Calculated properties

## KNa2TlBrCl3 (space group Pm), +1.5% biaxial strain in the (001) plane
PBEsol results
V/N: 27.8 Å³ per atom

## orthorhombic MgPtO3 (space group Cmcm, #63)
GAM results
V/N: 10.7 Å³ per atom

## monoclinic Mg2Sn2Se3Te (space group Cm, #8), (100) in-plane biaxial strain of -2%
LDA results
V/N: 24.0 Å³ per atom

## tetragonal Rb2PoI6 (space group I4/m, #87)
vdW-DF results
V/N: 49.9 Å³ per atom

## Pb2HfTiO6 (space group Imm2)
PBEsol results
V/N: 14.0 Å³ per atom

## monoclinic Sc3GaP4 (space group Pm, #6)
PBEsol results
V/N: 21.5 Å³ per atom

## TaTi2MoP4 (space group Pmm2)
r2SCAN results
V/N: 15.3 Å³ per atom

## orthorhombic Sn2GeSi (space group Fmm2, #42), (100) in-plane biaxial strain of -0.5%
PET-MAD-S 1.6 (machine-learned potential) results
V/N: 29.3 Å³ per atom

## tetragonal Tl3H2F (space group I4/mmm, #139)
vdW-DF results
V/N: 24.7 Å³ per atom

## monoclinic AlGaSb2O8 (space group P2, #3), (001) in-plane biaxial strain of -0.5%
PET-OMat-S (machine-learned potential) results
V/N: 10.6 Å³ per atom

## monoclinic In3SbTe2 (space group C2/m, #12)
PBEsol results
V/N: 28.5 Å³ per atom

## rhombohedral BaNiLiGa (space group R3m, #160)
PBEsol results
V/N: 21.8 Å³ per atom

## Au2GeS3 (space group Cc)
MACE-MPA-0 (machine-learned potential) results
V/N: 24.4 Å³ per atom

## trigonal MgZn5Se6 (space group P3m1, #156)
optB86b-vdW results
V/N: 23.6 Å³ per atom

## rhombohedral CoNiGe2Si2 (space group R-3m, #166)
HSE06 results
V/N: 13.6 Å³ per atom

## rhombohedral SnGe (space group R-3m, #166)
MS0 results
V/N: 28.9 Å³ per atom

## trigonal TaMoS3Te (space group P3m1, #156)
optB86b-vdW results
remark: doubtful
V/N: 20.2 Å³ per atom

## monoclinic GeSeH2 (space group Cm, #8)
rVV10 results
remark: doubtful: it relaxed to a cell whose proportions differ from the given one's by over 8%
V/N: 20.7 Å³ per atom

## In2SnTeO8 (space group Cmmm)
r2SCAN results
V/N: 12.4 Å³ per atom

## PbHgSnS3 (space group P3m1)
vdW-DF2 results
V/N: 27.1 Å³ per atom

## tetragonal RuIr3 (space group I4/mmm, #139)
r2SCAN results
V/N: 14.0 Å³ per atom

## MgTi2Rh3 (space group P4/mmm)
HSE06 results
V/N: 14.7 Å³ per atom

## rhombohedral SrLa2SnO6 (space group R-3, #148)
PET-OMat-S (machine-learned potential) results
V/N: 16.2 Å³ per atom

## rhombohedral In4GaN2Sb3 (space group R3m, #160)
HSE12s results
V/N: 24.9 Å³ per atom

## monoclinic KNaAg2C4N4 (space group P2/m, #10), at a pressure of 4 GPa
LDA results
V/N: 14.4 Å³ per atom

## monoclinic Cr4Al (space group C2/m, #12)
r²SCAN-L results
V/N: 11.7 Å³ per atom

## CuC2N2Se2 (space group P-1)
rVV10 results
V/N: 19.0 Å³ per atom

## Sr2FeO2F2 (space group I4/mmm)
MACE-MPA-0 (machine-learned potential) results
V/N: 15.6 Å³ per atom

## rhombohedral In4GaP3Sb2 (space group R3m, #160), at a pressure of 8 GPa
SOGGA11 results
V/N: 25.4 Å³ per atom

## tetragonal Al2B3N5 (space group I-4m2, #119), at a pressure of 10 GPa
PBEsol results
V/N: 7.3 Å³ per atom

## hexagonal HfTa2Nb3N6 (space group P-6m2, #187)
optB86b-vdW results
V/N: 10.9 Å³ per atom

## orthorhombic KBaRu2O6 (space group Pmmm, #47)
MACE-MPA-0 (machine-learned potential) results
V/N: 12.9 Å³ per atom